Calculated properties

Rb3Ca2PbF9 in P-3m1 was studied in DFT (r2SCAN), where its 4p-projected electron count per Rb site in the occupied bands equals 6.0, its centre of gravity of the occupied Rb 4p states with respect to the top of the valence band equals -9.23 eV, its 6s-projected electron count per Pb site in the occupied bands equals 1.9, its centre of gravity of the occupied Pb 6s states with respect to the top of the valence band equals -4.20 eV, its 6p-projected electron count per Pb site in the occupied bands equals 0.7 and its centre of gravity of the occupied Pb 6p states with respect to the top of the valence band equals -3.50 eV.